crystal & symmetry & case & theory & remark & formation energy (E$_{F}$ = E$_{g}$/2) [eV] \\
\hline
tetragonal scheelite lutetium orthoniobate & - & substitutional N impurity at the O site, in the growth that favours it most & r2SCAN with HSE06 band edges & further charges may be stable & 1.90 \\
MgSiAsP & Cc & substitutional C impurity at the As site, in the growth that favours it most & r2SCAN with HSE06 band edges & further charges may be stable & 2.35 \\
Bi$_{6}$ZnO$_{7}$(PO$_{4}$)$_{2}$ & C2 & substitutional Al impurity at the Zn site, in the growth that favours it most & r2SCAN with HSE06 band edges & - & -0.83 \\
strontium calcium phosphide (SrCa$_{2}$P$_{2}$) & P$\bar{3}$m1 & interstitial P, in the growth that favours it most & r2SCAN+rVV10 with HSE06 band edges & further charges may be stable & 2.29 \\
Cu2CdGeSe4 & Pmn21 & Al on Ge's site, in the growth that favours it most & r2SCAN with HSE06 band edges & - & 0.43 \\
Mg$_{3}$Se$_{2}$S & Cc & substitutional F impurity at the S site, in the growth that favours it most & r2SCAN+rVV10 with HSE06 band edges & - & 0.80 \\
cesium actinium zirconium selenide (Cs$_{2}$Ac$_{2}$ZrSe$_{6}$) & C2/m & missing Cs atom, in the growth that favours it most & r2SCAN+rVV10 with HSE06 band edges & further charges may be stable & 0.72 \\
BaHf(PO4)2 & P-3m1 & N on O's site, site 6i at 0.18 0.82 0.33, in the growth that favours it most & r2SCAN with HSE06 band edges & The perfect crystal gains by a distortion that a defect or a carrier set off in another calculation, so it is probably unstable at 0 K, and these numbers are for the undistorted form & 1.80 \\